Calculations on ordered Ga0.5Al0.5Se [R3m] with r²SCAN+rVV10 yield an electron effective mass for density of states calculations of 2.12 mₑ, an effective electron mass m_n* in the direction of lowest mass of 0.41 mₑ, a maximum directional electron effective mass of 0.87 mₑ, a CB to CB+1 separation ΔE at the CBM k-point of 1.09 eV, a valence-band DOS effective mass of 0.96 mₑ and a lowest hole effective mass in any crystal direction of 0.18 mₑ. Calculations on NiO [Fm-3m] with a learned potential, Reuss's bound at 300 K, on a structure that the potential relaxed and DFT didn't yield a K_R (300 K, MLIP) of 206.2 GPa. As measured, it has a bulk modulus of 205 GPa. With r2SCAN, we obtain for K2PdAs2 [Cmcm] a calculated minimum direct band gap of 0.99 eV. With r²SCAN, averaged at 300 K, we obtain for AlBN2 [R-3m] a mean hole effective mass m_h* of 1.113 mₑ. Calculations on LaNi2Sb2 [I4/mmm] with r2SCAN yield a cell volume per atom of 20.6 Å³/atom. Calculations on KSbTe2 [C2/c] with r²SCAN+rVV10 yield a net magnetization of 0.00 μ_B/atom. With r2SCAN, we obtain for CsTlO2 [R-3m] an E_form of -1.05 eV/atom. Calculations on BaVO3F [Pnma] with HSE06 yield a calculated E_gap of 4.43 eV. Calculations on cubic perovskite AgZnF3 with HSE06 yield a calculated E_gap of 3.87 eV. With r2SCAN, we obtain for Sc2CF2 [P-3m1] (remark: without LO-TO splitting) a highest Γ-point phonon frequency of 666 cm⁻¹. With r²SCAN+rVV10, we obtain for TiSb2O6 [R3] a ρ_calc of 5.34 g cm⁻³ and an E_coh per atom of 5.09 eV/atom. Calculations on BaAl4S7 [P63mc] with r2SCAN yield an E_form of -1.50 eV/atom. With r²SCAN, for the best-conducting or the mean polarisation, we obtain for LiTiO2 [I41/amd] a ħω_p of the lowest plasmon (most conductive polarisation or polarisation average) of 2.42 eV. With PBEsol, we obtain for ordered Hf0.5Zr0.5O2 [I-4m2] a cell volume per atom of 14.1 Å³/atom. With r²SCAN+rVV10, we obtain for HgAlS2 [P21/c] an E_form of -0.84 eV/atom. Calculations on Rb3YCl6 [R-3] (temperature: 300) with Boltzmann equation in PET-MAD, on a structure that the potential relaxed and DFT didn't yield a proportion of lattice thermal conductivity due to interband phonon tunnelling at 300 K (Boltzmann transport, machine-learned interatomic potential) of 36 %, a four-phonon scattering fraction for heat-carrying phonons at 300 K (BTE, MLIP) of 16 % and a Λ at κ_cum/κ_L = 0.5 (MLP-based phonon BTE, 300 K) of 13.5 nm.